When CuHg2AlTe4 (Pmn2_1, orthorhombic) is calculated with r2SCAN+rVV10, the non-polar reference's energy above the crystal is 213 meV/atom.